Simulation summary

Formula & Symmetry & System & Method & Remark & Result \\
\hline
orthorhombic intermetallic IrCo6Pt5 & Cmmm, orthorhombic & - & PBEsol+DMFT & - & highest long-lived on-site d-electron moment in the paramagnetic (PM) phase 1.175 μB; largest instantaneous d-shell magnetic moment 1.779 μB; quasiparticle mass enhancement factor m*/m_b 2.589 \\
cubic intermetallic Cu4Al & P2_13, cubic & +2% biaxial strain in the (110) plane, other dimensions held & PET-OMAD-S (machine-learned potential) & - & E_strain 8.527 meV/atom; average in-plane normal stress (+ tensile, − compressive) 5.378 GPa \\
orthorhombic intermetallic NbVNi8 & Pmmm, orthorhombic & - & SevenNet-l3i5 (machine-learned potential) & - & formation energy per atom -0.1 eV atom⁻¹ \\
rhombohedral intermetallic Ba2PtCu & R3m, rhombohedral & -0.75% biaxial strain in the (0001) plane & hybrid DFT (HSE06) & - & calculated energy band gap 0.0 eV \\
LaIrNbO6 & P-31c & - & SevenNet-l3i5 (machine-learned potential) & - & softest optical mode frequency at q = 0 (negative if unstable) -32.17 cm-1 \\
monoclinic intermetallic Hf3RhCo4Ir4 & P2/m, monoclinic & on the lattice of Ti3RhCo4Ir4 & DFT (r2SCAN) & doubtful: the cells may be in different spin or electronic states, so their differences needn't come from the stated change & density of electronic states g(E) within roughly 0.4 eV on either side of the Fermi level 0.898 states/eV per atom \\
monoclinic C4H8CuN2O4 & P2_1/c, monoclinic & at 2 GPa & r²SCAN+rVV10 & - & net magnetic moment μ 0.1 Bohr magnetons per atom \\
tetragonal Ti2SiSbTe2 & P-4m2, tetragonal & - & r²SCAN+D3(BJ) & - & compression modulus 94 GPa \\
cubic intermetallic LaAu5 & F-43m, cubic & - & SevenNet-0 (machine-learned potential) & without LO-TO splitting & highest-frequency Γ mode without LO–TO splitting 182 cm-1 \\
cubic CuAlF4 (copper aluminum fluoride) & P-43m, cubic & at 4 GPa & DFT-LDA & - & calculated smallest direct gap 0.616 eV \\
Ba2Bi2O7 & C2/m & - & hybrid DFT (HSE06) & - & calculated smallest direct gap 3.033 eV \\
rhombohedral GeSi3C3 & R3m, rhombohedral & at 2.5 GPa & DFT (r2SCAN) & - & calculated energy band gap 0.0 eV \\